First-principles data

GGA-PBEsol run on Co8 P8 Se3 Te5 [No. 1], biaxially strained by -3% in the (001) plane, cell otherwise fixed finished: electron effective mass m* = 1.53 m0
LAK run on Al4Ti3O12 [R-3] (remark: doubtful) finished: electron effective mass m* = 2.32 m0
PBEsol+D3(BJ) run on Ba1 O3 Sr3 [No. 44], biaxially strained by +1% in the (001) plane, cell otherwise fixed (remark: doubtful: the gap is so narrow that the bands may be inverted) finished: electron effective mass m* = 0.24 m0
HSE run on Be1 Hg6 Te7 [No. 146] finished: electron effective mass m* = 0.03 m0
HSE run on CuGa2PS2 [I-4m2], +4.5% uniaxial strain along [001], other dimensions held finished: electron effective mass m* = 0.18 m0
LAK run on Ba1 Br1 Ca1 P1 [No. 166] finished: electron effective mass m* = 0.71 m0
LDA run on Ga2 N4 Sc1 Y1 [No. 119] finished: electron effective mass m* = 0.46 m0
MGGAC run on In1 Lu1 Se2 [No. 160] (remark: doubtful) finished: electron effective mass m* = 0.80 m0